the aqueous cleavage of the In-P bond of In(OH)2(H2O)-PH2 (a cluster model of InP) by water (helped by NH3), 3 further explicit waters, etchant at 1 mol/L, hydrolysis by LC-ωPBE-D3(BJ)/SMD//B3LYP-D4 (remark: this method missed its lab check; includes the metal's uptake of water; the metal may hold too few waters) => free energy of TS1 (H transfer) relative to isolated reactants at 25 °C 60.3 kJ/mol
aqueous cleavage of the Si-Si bond of Si(OH)3-SiH2PH2 (a cluster model of phosphorus-doped silicon) by water, associative pathway in pure water, 3 extra explicit H2O by LC-ωPBE-D3(BJ)/SMD//B3LYP-D4 (remark: this method missed its lab check; in ωB97M-V/SMD it lies below a neighboring minimum, so is no barrier from that side) => first transition-state free energy referenced to the reactants at infinite separation (silicon–oxygen bond formation, 25 °C) 56.5 kJ/mol, G(TS3, 2 H transfers) − ΣG(isolated reactants) at 25 °C 75.9 kJ/mol
aqueous-phase Si–O bond cleavage by H2O in a Si(CH₃)(OH)₂-OH cluster model of low-k organosilicate glass, associative pathway in pure water, 3 extra explicit H2O by r2SCAN-D4/SMD//B3LYP-D4 (remark: this method missed its lab check; in ωB97M-V/SMD it lies below a neighboring minimum, so is no barrier from that side) => free energy of TS1 with respect to the isolated reactants at 25 °C (Si–O formation with 2 H transfers) 94.2 kJ/mol, ΔG_TS2 (Si-O breaking + 2 H transfers, T = 25 °C, relative to the free reactants) 94.1 kJ/mol
the aqueous oxidation of the Si-C bond of SiF3-CH2SiH3 (a cluster model of SiC or SiCO) by H2O2 with F⁻, 3 further explicit waters, etchant at 1 mol/L, its parts already together, multistep oxidation by ωB97M-V/SMD//B3LYP-D4 (remark: this method missed its lab check; no saddle was found, so a constrained structure stands in for it; in ωB97M-V/SMD it lies below a neighboring minimum, so is no barrier from that side) => first transition-state free energy referenced to the reactants at infinite separation (silicon–fluorine bond formation, 25 °C) 21.4 kJ/mol